{"compound": "WNi₉Zn₂", "space_group": "P4/mmm", "method": "DFT-r2SCAN", "first-neighbor distance r(Ni–Zn) [Å]": 2.48, "d_NN(Ni–Ni) [Å]": 2.50, "first-neighbor distance r(W–Ni) [Å]": 2.51}
{"compound": "Hf₂AsN", "space_group": "P6₃/mmc", "method": "DFT-r2SCAN", "mean Bader basin volume V_Bader of Hf [Å³]": 12.7, "mean Bader basin volume V_Bader of As [Å³]": 22.6, "mean Bader basin volume V_Bader of N [Å³]": 12.9}
{"compound": "Ca₄Nb₂O₉", "space_group": "P2₁/c", "method": "r2SCAN shifted to the HSE06 gap", "energy at which direct absorption first reaches 1 per micrometre [eV]": 4.85, "calculated onset energy in excess of the band gap E_g [eV]": 0.24, "energy at which direct absorption first reaches 10 per micrometre [eV]": 5.06, "absorption coefficient at 589 nm from direct transitions [per μm]": 0.00, "ideal solar cell efficiency for a 0.5 μm thick absorber with direct absorption only [%]": 0.0}
{"compound": "MnPd3Pt4", "space_group": "C2/m", "method": "DFT-r2SCAN", "formation energy [eV/atom]": -0.25}